{"formula": "CaMgAuIn", "case": "(110) surface slab, around 12 Å in thickness, indices relative to the ordered structure's axes, outermost In exchanged for Cd", "xc": "PBEsol", "work function Φ [eV]": 3.9}
{"formula": "MnAu2Zn(110) surface", "sg": "Fm-3m, #225", "case": "6.6 Å slab", "xc": "r2SCAN", "work function Φ [eV]": 4.5}